AlB2N2P (space group I-4m2) was studied in LDA, where its me* equals 0.34 m_e.

Within optB88-vdW, ordered Ga0.5Al0.5P0.75Sb0.25 (space group C2) (remark: doubtful) is found to have a me* of 0.21 m_e.